Compound; Space group; Case; Theory; Remark; Surface energy [J/m2]
(20-21)-oriented NiAs-type scandium monotelluride surface; P63/mmc; -; r2SCAN; -; 0.74
La4AuIn12; Im-3m; (111) surface; r2SCAN; -; 0.78
(310)-oriented Cu3Ni4ZrO12 surface; Im-3; -; r2SCAN; -; 1.56
(112)-oriented NbMoAl6 surface; P4/mmm; -; r2SCAN; -; 1.51
(010)-oriented orthorhombic barium disilicide surface; -; -; r2SCAN; -; 0.54
(11-2)-oriented Ca2Si5N8 surface; Cc; -; r2SCAN; may be polar; 2.13
(210)-oriented Ba2AlSbS5 surface; Pnma; -; r2SCAN+rVV10; -; 0.44
(20-1)-oriented magnesium nickel hydride surface; C2/c; without spin polarization; r2SCAN; -; 0.78
(112)-oriented AcAgBi2 surface; P4/nmm; -; r2SCAN+rVV10; -; 0.81
(0001)-oriented lithium telluride surface; P63/mmc; -; r2SCAN; perhaps lowered by a distortion; 0.19
KZnP; P63/mmc; (11-22) surface; r2SCAN; -; 0.57
(10-10)-oriented V4GaC2 surface; P63/mmc; -; r2SCAN; -; 2.49
(101)-oriented TiV5 surface; P-1; -; PBEsol; -; 2.75
CaPb7; Fm-3m; (100) surface; r2SCAN; -; 0.39
(110)-oriented NbCoSn surface; F-43m; without spin polarization; r2SCAN; -; 2.29
(01-15)-oriented CdAlBiTe surface; R3m; -; r2SCAN+rVV10; may be polar; 0.57
(10-12)-oriented ScCrTeO6 surface; P321; -; r2SCAN; may be polar; 1.45
(100)-oriented Sr2Sn surface; Pnma; -; r2SCAN; -; 0.58
ScNi5; P6/mmm; (21-31) surface; r2SCAN; -; 2.23
TiMoB; Cmcm; (101) surface; r2SCAN; -; 2.90
(321)-oriented Pd3Cu5 surface; Im-3m; -; r2SCAN; -; 1.74
(10-10)-oriented TaFeB surface; P-62m; -; r2SCAN; -; 3.49
Y3Os; Pnma; (031) surface; r2SCAN; -; 1.07
Pd3S8; P-1; (100) surface; r2SCAN; -; 0.15
(100)-oriented NaPd5Si2 surface; I4/mmm; -; r2SCAN; -; 1.01
(12-32)-oriented Sr3CaRhO6 surface; R-3c; -; r2SCAN; -; 1.21
(1-21)-oriented calcium dihydrogen arsenate surface; P-1; -; r2SCAN+rVV10; -; 0.53
(210)-oriented LiAlTiO4 surface; P4322; -; r2SCAN; -; 1.46
(211)-oriented Ni7O8 surface; Fm-3m; -; r2SCAN; -; 1.94
(010)-oriented KSbS2 surface; C2/c; -; r2SCAN+rVV10; -; 0.27
Gd2Mo3O12; C2/c; (110) surface; r2SCAN+U; -; 0.63
Ag3PS4; Pmn21; (101) surface; r2SCAN; -; 0.29